layered hexagonal (held flat) GaN with Be on 12.5% of the cation sites and Hf on 12.5% of the cation sites (stress-free, one quasi-random Ga36Be6Hf6N48 cell) was studied in HSE06 on r2SCAN+rVV10 geometries (remark: not checked against measurements), where its energy difference from the wurtzite phase, E − E_wurtzite equals 321.7 meV per formula unit.

Within DD-RSH-CAM, a Fᵢ center in rhombohedral LiNbO₃ (#161) (remark: this charge state isn't settled) is found to have a shortest F–Li separation, defect charge +7 of 1.94 Å, a shortest F–Li separation, defect charge +6 of 1.92 Å, a shortest F–Li separation, defect charge -1 of 1.79 Å and a shortest F–Li separation, defect charge -3 of 1.83 Å.

A Ruᵢ center in 4H-SiC (4H polytype, charge +1, spin 1/2, about Cs symmetry, nucleus: Ru with 6 Si at 2.14 to 2.63 Å and 6 C at 2.19 to 2.35 Å, part of the defect and with the most spin) was studied in r2SCAN on HSE06 geometries (remark: not checked against measurements), where its ¹⁰¹Ru NQCC (eQV_zz/h) equals -90.9 MHz.

an O vacancy plus added NH near the interface between amorphous Al₂O₃ and the amorphous InGaZnO₄ beneath it (6.4 Å from interface 1 on the amorphous InGaZnO₄ side) was studied in hybrid DFT (HSE06) (remark: one site in one model; the passivant doesn't stay bonded at the defect; its depth differs with its charge; this method missed its lab check), where its isotropic part of the 14N hyperfine tensor at the atom with the largest spin, charge state +5 equals 10.3 MHz.